DFT results

1. CrMo2W in No. 216, (001) in-plane biaxial strain of -0.75%: BEEF-vdW wavenumber of the lowest-lying optical phonon at the Brillouin zone centre (negative if imaginary) 180.3 cm⁻¹
2. SnPd4Y2Si3 in No. 38: r²SCAN wavenumber of the lowest-lying optical phonon at the Brillouin zone centre (negative if imaginary) 75.22 cm⁻¹
3. AgTiF6 in No. 2, (001) in-plane biaxial strain of +1%: GGA-PBEsol wavenumber of the lowest-lying optical phonon at the Brillouin zone centre (negative if imaginary) 67.74 cm⁻¹
4. YSc3InN5 in Imm2: GGA-PBEsol wavenumber of the lowest-lying optical phonon at the Brillouin zone centre (negative if imaginary) 101.1 cm⁻¹
5. ScMoSnN in P-6m2: GGA-PBEsol wavenumber of the lowest-lying optical phonon at the Brillouin zone centre (negative if imaginary) 68.33 cm⁻¹, basal-plane resistivity due to electron-phonon scattering at room temperature 19.01 μΩ-cm, phonon-limited resistivity along the c axis at room temperature 564.8 μΩ-cm, EPC constant λ 0.445, electron MFP at room temperature 8.184 nm
6. VTa2N3 in No. 46: GGA-PBEsol wavenumber of the lowest-lying optical phonon at the Brillouin zone centre (negative if imaginary) 146.0 cm⁻¹, EPC constant λ 0.118, electron MFP at room temperature 23.35 nm
7. Ba2AgAuO4 in C2/m: GGA-PBEsol wavenumber of the lowest-lying optical phonon at the Brillouin zone centre (negative if imaginary) 42.28 cm⁻¹
8. 2H-VSe2: r2SCAN+rVV10 wavenumber of the lowest-lying optical phonon at the Brillouin zone centre (negative if imaginary) 23.19 cm⁻¹